Calculated properties

r²SCAN predicts that SnMnAu2 [P4/mmm] has a Sn 5p electron count per atom (filled states) of 2.8 and an occupied Sn 5p band center relative to the Fermi level of -3.96 eV.